First-principles data

crystal, theory, remark, result
potassium(100)/potassium magnesium fluoride (100) stack, r2SCAN+rVV10, this method failed a lab check: work of separation, work of separation 0.267 J/m²
P63/mmc La(0001) on Cmcm ZrGe2(001), r2SCAN+rVV10, -, work of separation 2.42 J/m²; shortest distance across 2.96 Å; contact potential -0.944 eV